{"formula": "W2Co3PtNi2", "sg": "Pmm2", "xc": "HSE", "average volume per atom [Å3/atom]": 12.0}
{"formula": "As2BiY3", "sg": "P-3m1", "case": "33% unlike-species pairs, P3m1 ordering", "xc": "r²SCAN", "average volume per atom [Å3/atom]": 26.8}
{"formula": "Pu2SOF2", "sg": "P-4m2", "case": "P-4m2 order with 67% unlike pairs", "xc": "r²SCAN", "average volume per atom [Å3/atom]": 17.6}
{"formula": "Ta3Nb2CN4", "sg": "P3m1", "xc": "r²SCAN", "average volume per atom [Å3/atom]": 10.9}
{"formula": "Cu5Ni2Pd", "sg": "I4/mmm", "xc": "vdW-DF3-opt1", "average volume per atom [Å3/atom]": 11.5}
{"formula": "Ta3SiC", "sg": "Cmcm", "xc": "r2SCAN+rVV10+SOC", "average volume per atom [Å3/atom]": 14.1}
{"formula": "Pd3PtSe6Te2", "sg": "P1", "xc": "PET-OMAD-S (machine-learned potential)", "average volume per atom [Å3/atom]": 20.5}
{"formula": "CdO6Sr4Zn", "sg": "C2/m", "case": "at p = 4 GPa", "xc": "r²SCAN", "average volume per atom [Å3/atom]": 15.1}